Simulation summary

According to GW (G0W0 from PBE), AlAs has a theoretical smallest direct gap of 2.710 eV. As measured, it has a smallest direct gap of 3.02 eV (zincblende, 300 K).
At the LDA level, 1T-PtS2 (on the lattice of PtSe2) shows a theoretical smallest direct gap of 0.456 eV.